Q: What does DFT (PBE) give for a film, in (11-20) orientation, of PdAu (~7 Å slab cut parallel to the {110} planes of the cubic parent structure)?
A: The work function is 4.9 eV.

Q: What does PBE+D3(BJ) give for monoclinic ZnPS3 in #12?
A: The formation energy is -0.5 eV/atom.

Task: estimate the r2SCAN+D3(BJ)-ATM result for monoclinic CdBiO2Cl in #11.
Answer: formation energy -1.4 eV/atom

Q: What does DFT (PBE) give for a substitutional zinc impurity at the aluminum site (Zn_Al) in rhombohedral LaScBiAlO6 in #146 (1/4 substitution)?
A: The lattice constant a is 5.782 Å, the lattice constant c is 14.06 Å, the mean distance from the doped site to its 6 nearest neighbours is 2.103 Å and the change in volume per atom is 1.348 %.

Task: estimate the HSE06@PBE result for a (1 1 0)-oriented cubic Sr2InPO6 surface in #225 (slab thickness = 10.9 Å).
Answer: electron affinity 4.7 eV

Task: estimate the PET-OMAD-S (machine-learned potential) result for rhombohedral GaAlSb2 in #160.
Answer: formation energy -0.1 eV/atom

Q: What does RPBE give for Li2NaHg in Fm-3m?
A: The calculated band gap is 0.0 eV.

Task: estimate the WC result for a film, in (001) orientation, of PdAl (roughly 7 angstroms thick).
Answer: density of states within about 0.2 eV of the Fermi level 0.316 states/eV per atom